Simulation summary

Crystal; Symmetry; System; Theory; Remark; Result
orthorhombic Mg₂C₃; #58; Sb-for-Mg substitution (SbMg), 1 in 12; r²SCAN; -; "lattice constant a 5.248 Å; lattice constant b 6.704 Å; lattice constant c 3.748 Å; change in volume per atom 5.297 %"
triclinic BaZnP₂O₇; #2; Rb-for-Ba substitution (RbBa), 1 in 4; r2SCAN+D4; -; "net spin moment of the cell 1 μB; largest spin moment on one atom 0.075 μB"
Si2Te3; P-31m; -; rVV10; -; volume 29.2 Å³/atom
trigonal MgPb₂S₂Se (11-20); #164; 8.1 Å film; r²SCAN; -; surface energy 0.28 J/m2
orthorhombic TiMo₂Ge₆; #21; Si-for-Ge substitution (SiGe) (next to 5 Ge, 2 Mo and 3 Ti), 1 in 24; r²SCAN; -; density of states within about 0.4 eV of the Fermi level 0.364 states/eV per atom
orthorhombic TaNb₂Ge₆ (001); #21; 20.2 Å film; MACE-MPA-0 (machine-learned potential); -; surface energy 1.42 J/m2
orthorhombic Pd₃Ag₄ (100); #71; 7.0 Å film; HSEsol; -; calculated band gap 0.00 eV
rhombohedral Sc₄Ir₃Ag (11-20); #166; 9.1 Å film; GGA-PBEsol; -; density of states within about 0.2 eV of the Fermi level 0.610 states/eV per atom
trigonal Zr₃TiSb₂As₂; #156; neutral Sb antisite on the Ti site (SbTi), 32-atom cell, from the pure elements; PET-MAD-S 1.6 (machine-learned potential); -; defect formation energy 3.58 eV
WZnAl2; I-4m2; Ta substituting for W, 1 in 9; r²SCAN; -; "lattice constant a 3.709 Å; lattice constant c 8.486 Å; mean distance from the doped site to its 12 nearest neighbours 2.764 Å; change in volume per atom 0.697 %"
orthorhombic Ba₃Au; #63; neutral H in an interstitial position (Hᵢ), 24-atom cell, Au-rich; r2SCAN+SOC; doubtful: it includes the strain energy of another functional's geometry; defect formation energy -0.88 eV
tetragonal Mg₂SnSiAs₄ (100); #82; 9.0 Å film; LDA; -; electron affinity 3.99 eV